DFT results

## Cd2Sb2O7 (Fd-3m)
r²SCAN results
crystal density: 7.06 g/cm^3
E_compound − E_competing phases: -56 meV per atom
cohesive energy per atom: 4.01 eV atom⁻¹

## Sr2Ca3C3P2 (Pnma), (010) surface
r²SCAN results
remark: on (010), with the saddle 0.67 eV below the gas
r²SCAN barrier height E_b for dissociative chemisorption of gaseous NH₃: 0.00 eV